Computed values

| Compound | Space group | Method | Product of resistivity and electron mean free path along the c direction [10⁻¹⁶ Ω m²] |
|---|---|---|---|
| Ba₄AsP | P4/mmm | DFT-r2SCAN | 33.82 |